DFT results

am-InGaZnO4, O atom (bonded to 1 In, 1 Ga and 1 Zn; 3.21 Å from the defect) at interstitial H (charge +1; as a hydroxyl; nearest metals Zn at 2.4 Å, In at 2.7 Å, In at 2.9 Å, Zn at 2.9 Å and In at 2.9 Å); r2SCAN (remark: not checked against measurements; a learned potential made the glass; includes a lasting rearrangement of the glass; without the cell's charged background, about 0.2 eV higher per unit of positive charge; with the core hole its sign may differ); O 1s binding energy shift without final-state effects, relative to the O average in the defect-free film -0.23 eV; ΔEB(O 1s, initial state) with respect to the same site in the defect-free cell -0.01 eV
in-layer Pt interstitial defect in free-standing ML 2H-MoS2; HSE06 (remark: a charge is only barely stable); most stable charge state for EF at midgap 0.00 e; upper end of the range of stable charges 2 e; lowest stable charge state -1 e
gas-phase reaction SbHMe2 → SbMe2 + H; a collision-limit estimate on CCSD(T)//PBE0-D3(BJ) (remark: not checked against measurements); upper-limit estimate of log10(k∞ / s⁻¹) at T = 200 °C -14.3; upper-limit estimate of log10(k∞ / s⁻¹) at T = 300 °C -8.9; upper-limit estimate of log10(k∞ / s⁻¹) at T = 400 °C -5.2
alpha-Al2O3 (R-3c), Cl on O's site next to N on O's site, charge +2, atom: Al with 3 O at 1.73 to 1.77 Å, 1 N at 2.11 Å and 1 Cl at 2.14 Å, 2.1 Å from the defect; HSE06 ΔSCF on r2SCAN geometries (remark: such values missed their lab check, which had only other elements); Al 2p core-level shift (CLS) referenced to the ideal bulk crystal 1.10 eV
reaction Rh(EtCp)(CO)2* + H* → Rh(CO)2* + EtCpH* on Rh(111), EtCpH: 1-ethylcyclopentadiene; harmonic transition-state theory on rev-vdW-DF2 (remark: this method missed its lab check on barriers; the path may rise further; only an estimate, as no saddle converged); log10 of the site-normalized forward rate constant in s⁻¹ at unit coverages, 200 °C 1.3; log10 of the site-normalized forward rate constant in s⁻¹ at unit coverages, 300 °C 3.4; log10 of the site-normalized forward rate constant in s⁻¹ at unit coverages, 400 °C 4.9; log₁₀(k_−1/s⁻¹), reverse step, per site with θ = 1 for each reacting adsorbate, T = 300 °C 3.6
gas-phase dissociation SbH(NHMe)2 → Sb(NHMe)2 + H; r2SCAN-D4//ωB97X-D3(BJ) (remark: not checked against measurements); bond dissociation energy D_0 2.64 eV
amorphous HfO2 surface with an OH density of 6.7 nm⁻², (cyclopentadienyl)tris(dimethylamido)hafnium adsorbed on a full inhibitor layer of benzenethiol (bound by PhSH + OH* → C6H5S* + H2O; 4.2 per nm²), less one molecule per cell,, 1.19 nm² supercell; transition-state theory on ωB97M-V//r2SCAN+rVV10 (remark: not checked against measurements; one patch of a glass that a learned potential made; with estimated vibrations); Arrhenius activation energy of molecular desorption at 250 °C 0.98 eV; log10(k_des/s⁻¹) for molecular desorption at 150 °C 7.4; log10(k_des/s⁻¹) for molecular desorption at 250 °C 9.7; log10(k_des/s⁻¹) for molecular desorption at 350 °C 11.2
a-In–Ga–Zn–O with cation ratio In:Ga:Zn = 2:1:3, O atom (bonded to 2 In and 2 Zn; 2.82 Å from the defect) at interstitial H (charge -1; as a hydroxyl; nearest metals Ga at 2.4 Å, Zn at 2.5 Å, Zn at 2.5 Å, In at 2.5 Å and Zn at 2.6 Å); r2SCAN (remark: not checked against measurements; a learned potential made the glass; it may ionize in a larger cell; metals trap two of the electrons, and in HSE06 such forms are almost never as stable as charge +1; includes a lasting rearrangement of the glass; without the cell's charged background, about 0.2 eV higher per unit of positive charge; with the core hole its sign may differ); O 1s binding energy shift without final-state effects, relative to the O average in the defect-free film -0.36 eV; ΔEB(O 1s, initial state) with respect to the same site in the defect-free cell -0.33 eV
4H-SiC (P63mc), Sc on C's site, 4H polytype, hexagonal (h) C site, charge +1, Sc relaxed off the site, like an interstitial beside a vacancy, no free-carrier scattering, 1e20 defects/cm³; PBEsol (partly with r2SCAN force constants) + T-matrix and Boltzmann transport (remark: the same calculation in r2SCAN missed its lab check on dopants that give free carriers; the defect's scattering is probably a little low; from a small supercell, whose images affect the defect strongly); κL (⊥ c, 300 K) 168 W/mK; c-axis lattice thermal conductivity κL at room temperature 155 W/mK
Mo((CH3)3CN)2(N(CH3)2)2 adsorbed on Si-terminated hexagonal MoSi2(10-11); RPBE//rev-vdW-DF2 (remark: the same calculation in rev-vdW-DF2 missed its lab check; some starts fell apart, so it may be short-lived); adsorption energy E_ads (negative = bound) 0.90 eV; formation energy ΔEf with respect to solid molybdenum and gaseous CH4, NH3 and H2 13.89 eV
single W atom adsorbed on a suspended 2H-MoTe2 monolayer; dielectric-dependent range-separated hybrid r2SCAN (remark: the same atoms are lower as another defect; such values missed their lab check); (+/0) donor level above the valence band 0.60 eV; (+/0) donor level below the conduction band 1.30 eV; (+1/0) charge transition level relative to the vacuum level -4.80 eV
amorphous Ta2O5 surface with an OH density of 4.7 nm⁻², bis(ethylcyclopentadienyl)ruthenium adsorbed, 1.27 nm² supercell; HSE06-D3(BJ)//r2SCAN+rVV10 (remark: not checked against measurements; one patch of a glass that a learned potential made; the slab has a lower form); molecular adsorption energy (negative if bound) -1.63 eV